DFT results

| Compound | System | Method | Total spin population on the Al atoms [electrons] | Total spin population on the N atoms [electrons] | Total spin population on the Sc atoms [electrons] |
|---|---|---|---|---|---|
| AlN | vacancy–scandium defect pair ($\mathrm{V_{Al}}$–$\mathrm{Sc_{Al}}$), -2 charge state, S = 1/2, symmetry close to C1 | r2SCAN on HSE06 geometries | 0.00 | 0.99 | 0.00 |